Simulation summary

According to DFT-HSE06, S substituting for O (S_O) (3-fold site) in LuBiO4 (C2/c) (1 in 16) has an energy of substitution of 3.1 eV.
According to DFT (LDA), Au substituting for Pt (Au_Pt) in BaPt2Zn4 (P4_2/mnm) (1 in 8) (remark: doubtful: it includes the strain energy of another functional's geometry) has an energy of substitution of 0.5 eV.
According to BEEF-vdW, La substituting for Y (La_Y) in YZnNiGe2 (I-4m2) (1 in 5) (remark: doubtful: it includes the strain energy of another functional's geometry) has an energy of substitution of -0.2 eV.
At the DFT-PBEsol level, Ga substituting for Zn (Ga_Zn) in Mg5Ag5Zn2 (C2/m) (1 in 6) shows an energy of substitution of -0.2 eV.
At the r2SCAN+rVV10 level, Au substituting for Ni (Au_Ni) in HfCoNiSi3 (R3m) (1 in 4) shows an energy of substitution of 1.0 eV.
According to PET-MAD-S 1.6 (machine-learned potential), Sb substituting for Sn (Sb_Sn) (site 1 of 4) in Ba2Ga3Sn5 (C222) (1 in 15) has an energy of substitution of -0.2 eV.
According to r2SCAN+SOC, Y substituting for Hf (Y_Hf) (site 3 of 3) in Hf5TiC6 (P4/mmm) (1 in 20) (remark: doubtful: it includes the strain energy of another functional's geometry) has an energy of substitution of 2.4 eV.
According to SCAN+rVV10, Zr substituting for W (Zr_W) in WMoGe2Si2 (Amm2) (1 in 6) (remark: doubtful: it includes the strain energy of another functional's geometry) has an energy of substitution of -0.3 eV.
At the LAK level, Sb substituting for Sn (Sb_Sn) (11-fold site) in SrSn4 (C2/c) (1 in 24) (remark: doubtful: it includes the strain energy of another functional's geometry) shows an energy of substitution of -0.2 eV.
At the DFT-HSE06 level, In substituting for Sn (In_Sn) in Mg8SiSn3 (Pm-3m) (1 in 6) (remark: doubtful: it includes the strain energy of another functional's geometry) shows an energy of substitution of 0.8 eV.
According to r2SCAN+rVV10, P substituting for N (site 2 of 4) in YScN2 (P2/m) (1 in 12) has an energy of substitution of 2.6 eV.
According to SOGGA, In substituting for Sn (In_Sn) in Mg2ScSn (P4/mmm) (1 in 8) (remark: doubtful: it includes the strain energy of another functional's geometry) has an energy of substitution of 0.5 eV.
At the TM level, vanadium substituting for Nb (next to 2 Au and 12 Nb) in Nb3Au2 (I4/mmm) (1 in 15) (remark: doubtful: it includes the strain energy of another functional's geometry) shows an energy of substitution of 0.3 eV.
At the DFT-PBEsol level, B substituting for O (B_O) (4-fold site) in Pb3O4 (Pbam) (1 in 16) (remark: doubtful: it relaxed to a cell whose proportions differ from the given one's by over 8%) shows an energy of substitution of 6.0 eV.
At the MACE-MPA-0 (machine-learned potential) level, Co substituting for Fe (Co_Fe) in a sheet of Fe2NiTe2 (1 in 8) shows an energy of substitution of 0.0 eV.
According to DFT-PBEsol, Al substituting for Zn (site 1 of 2) in Mg3CdZn2O6 (Pmm2) (1 in 8) has an energy of substitution of -3.3 eV.
According to vdW-DF2, S substituting for Se (S_Se) (next to 4 Zn) in CdZn3Se4 (P-4m2) (1 in 16) (remark: doubtful: it includes the strain energy of another functional's geometry) has an energy of substitution of -0.4 eV.
At the DFT-r2SCAN level, Zr substituting for Ca (6-fold site) in Ca3Zn (Cmcm) (1 in 18) (remark: doubtful) shows an energy of substitution of 1.2 eV.
According to PET-OMAD-S (machine-learned potential), Cd substituting for Al (Cd_Al) (next to 6 Al, 2 Fe and 4 La) in LaFeAl4 (Pmma) (1 in 16) has an energy of substitution of 0.5 eV.
According to rVV10, Zn substituting for Ni (Zn_Ni) in MgScNi4 (F-43m) (1 in 16) (remark: doubtful: it includes the strain energy of another functional's geometry) has an energy of substitution of 0.1 eV.
According to N12, Pb substituting for Ga (Pb_Ga) in CaZn2GaSi (I-4m2) (1 in 5) (remark: doubtful: it includes the strain energy of another functional's geometry) has an energy of substitution of 1.3 eV.
According to DFT-HSE06, Pb substituting for Zr (Pb_Zr) (site 3 of 3) in ZrNbCN (P3m1) (1 in 12) has an energy of substitution of 7.2 eV.
According to r2SCAN+rVV10, Cr substituting for Sn (Cr_Sn) in L12 Ni3Sn (1 in 8) (remark: doubtful) has an energy of substitution of 1.1 eV.
According to SCAN+rVV10, S substituting for As (S_As) in CuGa3As2Se2 (P-4m2) (1 in 8) (remark: doubtful: it includes the strain energy of another functional's geometry) has an energy of substitution of 0.3 eV.